DFT results

| Formula | Space group | Case | Method | Remark | Result |
|---|---|---|---|---|---|
| IrN<sub>2</sub> | P2<sub>1</sub>/c, No. 14 | under uniaxial strain of +1% in the [010] direction | PET-OMat-S (machine-learned potential) | - | cell volume per atom 9.4 A^3/atom |
| HfN | P-62m, No. 189 | - | SOGGA | - | density of states within about 0.2 eV of the Fermi energy 0.596 states/eV per atom |
| YNiCu | Pmma, No. 51 | - | LDA | without LO-TO splitting | highest phonon wavenumber at q = 0 (without LO–TO splitting) 275 cm-1 |
| Rb<sub>2</sub>ZnSnTe<sub>4</sub> | I-42m, No. 121 | under uniaxial strain of -0.5% in the [001] direction | r²SCAN | - | directionally averaged hole effective mass (harmonic mean) 0.704 m_0; strain energy per atom 0.152 meV atom⁻¹; uniaxial tensile stress (negative in compression) -0.248 GPa |